gas-phase reaction B(tBu)3 → BH(tBu)2 + Me2C=CH2 | r2SCAN-D4//PBE0-D3(BJ) (remark: the same calculation in ωB97M-V missed its lab check) | enthalpy of activation at 298 K (one step): 111.7 kJ mol⁻¹